compound; symmetry; functional; remark; mixing energy relative to Ge and As in the Pm-3m structure [meV per atom]
GeAs3; Im-3m; r²SCAN; doubtful: it includes the strain energy of another functional's geometry; -50.64